Simulation summary

| Formula | Space group | System | Method | Shortest Ca–O bond length, q = -1 [Å] | off-centre displacement of the Ca atom at charge -1 [Å] | Shortest Ca–O bond length, q = -2 [Å] | off-centre displacement of the Ca atom at charge -2 [Å] |
|---|---|---|---|---|---|---|---|
| Zn2SnO4 | P4122 | Ca on Sn's site | r2SCAN | 2.25 | 0.05 | 2.23 | 0.08 |